BaPtSbO6 (space group P312) by r2SCAN → worst-axis ρ0λ 716 ×10⁻¹⁶ Ω m², degree of transport spin polarisation -100 %